Computed values

r²SCAN run on AlSnS2 (space group #140) finished: formation energy from the elements = -0.82 eV atom⁻¹
BEEF-vdW run on WV3Si3Ge (space group Pm) (remark: doubtful: it includes the strain energy of another functional's geometry) finished: formation energy from the elements = -0.17 eV atom⁻¹
DFT-LDA run on ZrVN (space group #156) finished: formation energy from the elements = -1.35 eV atom⁻¹
RPA@r2SCAN run on BaAg2Pb2 (space group #139) (remark: doubtful: it includes the strain energy of another functional's geometry) finished: formation energy from the elements = -0.28 eV atom⁻¹
GGA-PBEsol run on InVO2 (space group #166) finished: formation energy from the elements = -1.76 eV atom⁻¹
PET-MAD-S 1.6 (machine-learned potential) run on TiTaAl6 (space group P4/mmm) finished: formation energy from the elements = -0.41 eV atom⁻¹
r²SCAN run on potassium calcium iodide (space group #148) finished: formation energy from the elements = -1.93 eV atom⁻¹
r2SCAN+SOC run on Sc2TaPt3 (space group #71) finished: formation energy from the elements = -1.06 eV atom⁻¹
TM run on TiCoPtGa (space group I-4m2) finished: formation energy from the elements = -0.70 eV atom⁻¹
GGA-PBEsol run on YCO3F (space group #189) finished: formation energy from the elements = -2.73 eV atom⁻¹
r²SCAN run on TiIrAuCu (space group #47) finished: formation energy from the elements = -0.34 eV atom⁻¹
mBEEF run on Na4Ag2BrCl5 (space group Cmmm) finished: formation energy from the elements = -1.57 eV atom⁻¹
rVV10 run on BiTeF (space group P3m1) finished: formation energy from the elements = -1.20 eV atom⁻¹
SevenNet-l3i5 (machine-learned potential) run on Cd3In2O6 (space group #160) finished: formation energy from the elements = -1.24 eV atom⁻¹
GGA-PBEsol run on HfPbGe2O8 (space group #35) finished: formation energy from the elements = -1.89 eV atom⁻¹
r²SCAN run on Nb4C3N (space group #65) finished: formation energy from the elements = -0.83 eV atom⁻¹